Computed values

## bare AlN(10-10) surface, C atom (in C2H6N; bonded to 3 H and N; C-N 1.45 Å) of reacted HfCp(NMe2)3 (split into C9H17HfN2 (on Al and N) and C2H6N (on Al)), coverage 0.59 per nm²
r²SCAN+rVV10 results
remark: other products may be lower
minimum C–H bond length: 1.09 Å
longest C-H bond distance: 1.10 Å
height h above the top non-H atom of the adsorbate-free slab: 2.8 Å

## hydroxylated wurtzite ZnO(0001), with 5.6 bridging OH per nm², C atom (in C4H12GaN2; bonded to 3 H and N; C-N 1.47 Å; one of 2 alike) of the adsorbed product of the step O-H* + Ga(NMe2)3 → O-Ga(NMe2)2* + HNMe2, coverage 0.92 per nm²
r²SCAN+rVV10 results
remark: the slab has an unscreened polarization field; the product may have lower forms
minimum C–H bond length: 1.09 Å
longest C-H bond distance: 1.10 Å
height h above the top non-H atom of the adsorbate-free slab: 1.4 Å

## amorphous Al2O3 with 7.2 OH per nm², C atom (bonded to 2 H, O and C; one of 4 alike) of intact adsorbed Si(OEt)4, coverage 0.45 per nm²
r²SCAN+rVV10 results
remark: one small patch, and a learned potential made the glass; the surface is metastable, as it has a lower form
minimum C–H bond length: 1.08 Å
longest C-H bond distance: 1.09 Å
bond distance R(C–O): 1.48 Å
bond length d(C-C): 1.51 Å
height h above the top non-H atom of the adsorbate-free slab: 1.0 Å

## hydroxyl-covered hexagonal La2O3(0001) bearing 10.0 OH groups per square nanometer, C atom (in C6H16N2Zr; bonded to 2 H, N and C; one of 2 alike) of the adsorbed product of the step O-H* + O-Zr(NEtMe)3* → (O)2Zr(NEtMe)2* + HNEtMe (earlier: Zr(NEtMe)4 binds at O-H and loses NEtMe as HNEtMe), coverage 0.83 per nm²
r²SCAN+rVV10 results
remark: one of several forms of this termination; the surface is metastable, as it has a lower form; the product may have lower forms
minimum C–H bond length: 1.10 Å
longest C-H bond distance: 1.11 Å
bond distance R(C–N): 1.46 Å
bond length d(C-C): 1.53 Å
height h above the top non-H atom of the adsorbate-free slab: 2.5 Å